Compound, Space group, System, Functional, Remark, Result
silver metaborate, C2/m, "Zn on the B site, site fraction 1/8", r²SCAN, -, "length of lattice vector a 9.973 angstrom; unit-cell edge length b 4.225 angstrom; c lattice constant 5.101 angstrom; doped-site bond distance d_avg, averaged over the 4 nearest neighbours 1.912 angstrom; per-atom volume change ΔV/V_0 3.171 %"
PbClI, P3m1, "ultrathin sheet, 4-layer slab", HSE12, -, calculated band gap 3.5 eV
YAl3C3 (yttrium aluminum carbide), P63/mmc, "Zn on the Al site (3-fold site), site fraction 1/24", LDA, -, calculated energy gap between occupied and unoccupied states 0.000 eV
CdHgS2 (cadmium mercury sulfide), Pna21, "P on the S site (site 2 of 2), site fraction 1/16", r²SCAN, -, "length of lattice vector a 7.214 angstrom; unit-cell edge length b 8.327 angstrom; c lattice constant 6.840 angstrom; doped-site bond distance d_avg, averaged over the 4 nearest neighbours 2.474 angstrom; per-atom volume change ΔV/V_0 -0.161 %"
wurtzite-stannite Cu2HgSiS4, -, "Sn on the S site (site 1 of 3), site fraction 1/16", r²SCAN, -, ΔE_sub 2.5 eV
Ta4Ni3PtSi4 (tantalum nickel platinum silicide), P-43m, -, LDA, -, density of states within about 0.4 eV of the Fermi energy 0.847 states/eV per atom
Cd3Hg2S2Te3, R3m, "(11-20) surface, 6.6 Å film", vdW-DF2, -, valence band maximum below the vacuum level 5.3 eV
AsP5, -, ultrathin sheet, r²SCAN, doubtful, valence band maximum below the vacuum level 5.3 eV
YC3O6H3, R3m, "N on the O site (2-fold site), site fraction 1/12", PBEsol, -, ΔE_sub 4.2 eV
Sc5BiTe4 (scandium bismuth telluride), Immm, "neutral interstitial N atom, supercell of 30 atoms", r²SCAN, -, maximum host-atom displacement Δr_max 0.621 angstrom
V2WMoS8 (vanadium tungsten molybdenum sulfide), P3m1, "neutral S-site vacancy (site 6 of 8), supercell of 36 atoms", HSE06+D3(BJ), -, density of states within about 0.4 eV of the Fermi energy 0.061 states/eV per atom; spin polarization ratio near the Fermi energy -7.33 %; net magnetic moment of the simulation cell (spin only) 6.027 μB; largest local magnetic moment (spin contribution) 1.085 μB
La2OSe2, Ibam, -, HSE06, -, calculated width of the largest electronic gap close to E_F 1.444 eV; calculated energy gap between occupied and unoccupied states 1.444 eV
NbW2S3Te3, Cm, "N on the S site (site 2 of 3), site fraction 1/9", rVV10, -, density of states within about 0.4 eV of the Fermi energy 0.411 states/eV per atom
tetragonal silver tantalate, -, "(100) face, 11.0 Å thick layer", HSE06, -, "calculated direct gap E_g,dir 4.089 eV"
Mn2FeAl intermetallic, Fm-3m, -, PBEsol+DMFT, not the ground state, calculated band gap 0.0 eV
K2AgCoH6 (potassium silver cobalt hydride), P-3m1, "(11-20) face, 11.2 Å thick layer", r²SCAN+rVV10, -, valence band maximum below the vacuum level 3.8 eV
Ni2Cu7 intermetallic, P-62m, "Pd on the Cu site (13-fold site), 14.3% Pd substitution", r²SCAN, -, density of states within about 0.4 eV of the Fermi energy 0.701 states/eV per atom
Ta3Mo2 intermetallic, I4/mmm, -, r²SCAN+SOC, -, density of states within about 0.2 eV of the Fermi energy 0.851 states/eV per atom
ScNiSn intermetallic, P-62m, "(10-10) face, 18.5 Å thick layer", PBEsol, -, E_vac − E_F 3.8 eV
Sc2In3 intermetallic, P4/m, -, LDA, -, density of states within about 0.2 eV of the Fermi energy 0.742 states/eV per atom
CoCu4 intermetallic, -, "(0001)-oriented film, ~10 Å slab cut parallel to {111} of the cubic parent structure, with Ag occupying the outermost Cu sites", HSE03, -, density of states within about 0.2 eV of the Fermi energy 0.262 states/eV per atom; spin polarization ratio near the Fermi energy -4.56 %; largest local magnetic moment (spin contribution) 2.111 μB
Cs2Tl3I2Br3, C2/m, -, PET-MAD-S 1.6+D3(BJ) (machine-learned potential), -, "highest phonon frequency at q = 0 for the cell used in the calculation 95.97 cm-1; energy of mixing ΔE_mix (reference states: Cs2Tl3I5 and Cs2Tl3Br5, both in space group C2/m) 6.212 meV atom⁻¹"
Hf3Zr2S8Te2, P-3m1, "neutral Zr antisite on the Hf site (site 2 of 2), 45-atom supercell, referenced to the pure elements", PET-OMat-S (machine-learned potential), doubtful: it includes the strain energy of another functional's geometry, energy of formation 0.1 eV
In2Al3Sb5 (indium aluminum antimonide), Imm2, "(010) face, 11.1 Å thick layer", HSE06, -, "calculated direct gap E_g,dir 1.690 eV"